According to HSE06+rVV10 on r2SCAN+rVV10 geometries, lone Au atom on a substrate-free pristine hexagonal bilayer SiO2 membrane (remark: the same calculation in r2SCAN+rVV10 missed its lab check) has a binding energy (at its deepest site, against the free atom, positive if bound) of 0.37 eV and an energy relative to the free atom (at the transition state for passing through) of 0.46 eV.

According to r2SCAN + transition-state theory with r2SCAN vibrations, cubic rhodium aluminide (space group Pm-3m) (0.2 at.% excess Rh) (remark: this method missed its lab check on diffusion in compounds; a lower path may exist) has a Arrhenius activation energy at 300 °C of the net-transport (not tracer) diffusivity of whole formula units of 3.13 eV, a log10 of the net-transport (not tracer) diffusivity of whole formula units in cm²/s at 100 °C of -44.8, a log10 of the net-transport (not tracer) diffusivity of whole formula units in cm²/s at 300 °C of -30.0, a log10 of the net-transport (not tracer) diffusivity of whole formula units in cm²/s at 400 °C of -25.9, a prefactor of the net-transport (not tracer) diffusivity of whole formula units of 0.003 cm²/s and an activation volume of the net-transport (not tracer) diffusivity of whole formula units of -0.36 atomic volumes.

According to B2GP-PLYP-D3(BJ)//ωB97X-D3(BJ), gaseous nPrCOOH (name: butyric acid) (remark: not checked against measurements) has an adiabatic ionization energy (the cation is rearranged) of 9.36 eV.

At the RPBE//rev-vdW-DF2 level, the reaction Ir(EtCp)(cod)* → Ir(cyclo[C(CHCH3)CHCHCHCH])(cod)* + H* on Si-terminated IrSi(011) (axes b < a < c) (cod: 1,5-cyclooctadiene) (remark: the barrier may be too low, as DFT didn't follow the whole path; the barrier may be far too high, as the path may not begin at the reactant's lowest pose) shows an energy of the transition state relative to the gas-phase reactant of 1.02 eV.

At the r2SCAN ΔSCF on r2SCAN+rVV10 geometries level, a C atom (in CH3In; bonded to 3 H and In) of reacted InMe3 (split into CH3In (on W) and 2 × CH3 (on W)) on adsorbate-free W(110) (coverage 0.88 per nm²) (remark: not checked against measurements; other products may be lower) shows an initial-state part of the C 1s shift (relative to C bonded to 3 H and In in gaseous InMe3, after adding the adsorbate-free surface's work function) of 1.15 eV.

According to r2SCAN+rVV10, single tantalum adatom on suspended monolayer GaS without defects (at its deepest site) (remark: a lower state that displaces an atom of the sheet isn't counted) has a distance from the sheet's mid-plane of 0.00 Å, a Bader charge of Ta of 0.71 e, a Hirshfeld moment of Ta of 0.56 μB, a net spin moment of 1 μB, a shortest Ta-Ga distance of 2.56 Å and a shortest Ta-S distance of 2.86 Å.

According to r2SCAN+rVV10, Bi_6 on clean monoclinic HfO2(-111) (lowest form found, unreacted with the surface) (remark: this method missed its lab check) has a binding energy per atom against isolated adatoms (positive if bound) of 1.28 eV, an energy to detach one atom as an isolated adatom of 1.66 eV, a binding energy per atom against free atoms (positive if bound) of 2.24 eV, an energy to split into adsorbed clusters of 4 and 2 atoms of 0.72 eV and an energy to split into adsorbed clusters of 3 and 3 atoms of 0.83 eV.

According to RPBE, regular indium-oxygen bond near the interface of amorphous HfO2 on amorphous In3GaZn2O8 (2.3 Å into the amorphous In3GaZn2O8 from interface 1, total charge 0, reaction: In-O + H2 → In-H + H-O) (remark: one path at one site in one model; the bonds that change differ from those named; not checked against measurements) has a forward barrier of 1.13 eV, a reverse barrier of 0.59 eV and a reaction energy (final less initial state) of 0.54 eV.

According to r²SCAN, a Zn atom (bonded to 4 O; 3.81 Å from the defect) at interstitial H (charge -1; as H on metal; nearest metals Zn at 1.7 Å, In at 1.9 Å, Zn at 2.8 Å, Zn at 2.9 Å and Zn at 3.2 Å) in amorphous multicomponent oxide with In, Ga and Zn cations in a mole ratio of 1:3:6 (remark: such values missed their lab check; a learned potential made the glass; usually not the lowest form at this charge) has a quadrupole coupling C_Q of ⁶⁷Zn of 19.5 MHz and a field-gradient asymmetry η of 0.36.

At the RPBE on rescaled r2SCAN geometries level, a free-standing 0.48 nm diameter [110] nanowire of cubic copper (space group Fm-3m) (4 atoms per repeat, 300 K, current along the wire) (remark: not checked against measurements) shows a ballistic conductance (Fermi level shifted by -0.2 eV) of 2.98 G₀, a ballistic conductance (Fermi level shifted by -0.1 eV) of 3.00 G₀, a ballistic conductance (Fermi level shifted by +0.1 eV) of 3.00 G₀ and a ballistic conductance (Fermi level shifted by +0.2 eV) of 3.00 G₀.

According to RPBE ΔSCF on r2SCAN+rVV10 geometries, a surface Ru atom (bonded to H and 9 Ru, and to C of the adsorbate; level with the adsorbate-free surface's top heavy atom; one of 2 alike) beside reacted SiMe3(NHSiMe3) (split into C5H16NSi2 (on Ru) and CH3 (on Ru)) on adsorbate-free Ru(0001) (coverage 0.99 per nm²) (remark: its lab check passed, but had no case like this; other products may be lower) has a core-level Ru 3d5/2 binding energy (from the Fermi level, calibrated to one measured line) of 279.79 eV and a core-level Ru 3d5/2 binding-energy shift (relative to the substrate's own line) of -0.21 eV.

At the PBEsol ΔSCF on r2SCAN geometries level, a vacancy on the N sublattice in β-silicon nitride (charge -1, on the N site with 3 Si at 1.73 to 1.74 Å, atom: N with 3 Si at 1.68 to 1.73 Å, 3.1 Å from the defect) (remark: such values missed their lab check) shows a core-level N 1s binding-energy shift (relative to the same site in the perfect crystal) of -1.03 eV and a core-level N 1s binding-energy shift (relative to the mean over N's sites in the perfect crystal) of -0.94 eV.

According to ωB97M-V//ωB97X-D3(BJ), the splitting of a free ZrCl3(O2CH) molecule into neutral ZrCl2(O2CH) and Cl fragments (remark: not checked against measurements) has a bond dissociation energy at 0 K of 4.65 eV.

At the r2SCAN-D4//ωB97X-D3(BJ) level, gas-phase ligand exchange between RhF6 and AlH3 to form RhHF5 and AlH2F (remark: not checked against measurements; a species has a lower, rearranged form) shows a reaction enthalpy at 298 K of -208.2 kJ/mol.

According to r²SCAN, an O atom (bonded to 2 In and 2 Ga; 3.15 Å from the defect) at an O vacancy (charge 0; the missing O was bonded to 1 In, 1 Ga and 2 Zn; nearest metals Zn at 1.5 Å, Ga at 2.0 Å, Zn at 2.3 Å, In at 2.9 Å and Ga at 3.3 Å) in amorphous InGaZnO4 (a-InGaZnO4) (remark: such values missed their lab check; a learned potential made the glass) has a quadrupole coupling C_Q of ¹⁷O of -2.11 MHz and a field-gradient asymmetry η of 0.65.

At the GGA-PBEsol level, asymmetric coincidence-site-lattice boundary Σ23 (5 -14 3)/(-5 -13 6) in bcc Mo, misoriented by 40.5°, with interstitial O (site ranked 2 of 86 from the most stable by a learned potential, 0.66 solute atoms per nm²) (remark: not checked against measurements) shows a segregation energy from its most stable site in bulk Mo (negative if bound) of -2.56 eV.

At the PBEsol + Boltzmann transport level, tetragonal molybdenum disilicide (remark: the same calculation in r2SCAN missed its lab check) shows a phonon-limited resistivity at 673 K (along a) of 47.1 μΩ cm, a phonon-limited resistivity at 673 K (along c) of 31.8 μΩ cm and a phonon-limited resistivity at 673 K (averaged over directions) of 40.6 μΩ cm.

At the optB88-vdW//rev-vdW-DF2 level, the reaction Ti(N(CH3)2)3* → Ti(N(CH3)2)2* + N(CH3)2* on Al-terminated γ-TiAl(110) (remark: this method puts whole depositions too far uphill) shows a reaction energy (each species adsorbed separately) of 0.04 eV.

At the GGA-PBEsol level, polar o-ZrO2 co-doped with cation-site Ga (3.12%) and anion-site F (1.56%) (stress-free, one quasi-random Zr31GaO63F cell, single domain, axis 1 the long one and 3 along the polarization as counted from fluorite) (remark: not checked against measurements) shows a piezoelectric constant e33 of -1.61 C/m², a piezoelectric constant e31 of -1.80 C/m², a piezoelectric constant e32 of -1.84 C/m², a piezoelectric constant e15 of -0.34 C/m² and a piezoelectric constant e24 of 0.77 C/m².

According to r²SCAN, the antiphase boundary on (110) in cubic nickel monoaluminide (space group Pm-3m) (with a shift of 1/2[1-11], after sliding sideways from the ideal structure, under 3% tensile strain along the plane's normal, counting the work against that constant stress) (remark: rough) has an expansion normal to the fault of 0.10 Å.

At the DFT-LDA level, layered hexagonal phase of AlN with a lutetium cation fraction of 41.7%, constrained to stay flat (stress-free, one quasi-random Al28Lu20N48 cell) (remark: not checked against measurements) shows an energy relative to the wurtzite phase of 93.5 meV per formula unit.

At the HSE level, Ni at an interstitial site in magnesium oxide (remark: a lower state may be missing; a further charge may be stable; this method missed its lab check) shows a lowest stable charge of 0.00 e.

At the GGA-PBEsol level, rutile-structured TiO2 with Ti-site co-substitution of 1 In and 1 P per 8-f.u. supercell (lowest arrangement found, stress-free, space group Cm, the ideal rutile cell's axes a ≤ b, single domain at 0 K and fixed strain) (remark: the same calculation in r2SCAN+rVV10 missed its lab check; the field probably drives it into or near another form; the cell is polar, so this may be a frozen ferroelectric's response; undoped rutile TiO2 comes out much too soft) shows a permittivity between fields of ±1 MV/cm (along b) of 166, a polarization induced by 1 MV/cm (along b, in the stiffer sense) of 9.75 μC/cm², an energy density stored at 1 MV/cm (along b, in the stiffer sense) of 4.47 J/cm³, a polarization induced by 1 MV/cm (along b, in the softer sense) of 19.40 μC/cm² and an energy density stored at 1 MV/cm (along b, in the softer sense) of 9.30 J/cm³.

According to PBEsol on r2SCAN geometries, slip by 1/2[1-10] on (111) in cubic aluminum arsenide (space group F-43m) (in the glide set) (remark: not checked against measurements) has a unstable stacking fault energy (relaxed only along the normal) of 3644 mJ/m².